Q: What does r²SCAN give for the 9 non-hydroxyl O atoms (those within 4 Å of the defect) at interstitial H (charge -1; as a hydroxyl; nearest metals Ga at 2.5 Å, In at 2.8 Å, Zn at 3.1 Å, Ga at 3.2 Å and Zn at 5.4 Å) in amorphous InGaZnO4 of low density (5.24 g/cm³) (remark: not checked against measurements; a learned potential made the glass; it may ionize in a larger cell; metals trap two of the electrons, and in HSE06 such forms are almost never as stable as charge +1; includes a lasting rearrangement of the glass; without the cell's charged background, about 0.2 eV higher per unit of positive charge)?
A: The mean initial-state O 1s binding-energy shift (relative to the same atoms without the defect) is -0.12 eV.